First-principles data

Within r²SCAN+rVV10, the etch step (*O)3SiF + H2O(g) → (*O)2SiF(OH) + *OH (H2O breaking the Si-O back bond; biaxially strained by +2%) on (101)-oriented α-cristobalite SiO2 with 4.9 single surface silanol groups per square nanometer (cell area 1.70 nm²) (remark: this method missed its lab check on barriers; a higher saddle may lie on the way) is found to have an activation barrier relative to the adsorbed reactants of 1.62 eV, a ΔE_TS vs. isolated reactants of 0.90 eV and a reverse activation energy of 0.70 eV.